Cd2SnSe3 (P-3m1); SevenNet-0 (machine-learned potential); bulk modulus: 57 GPa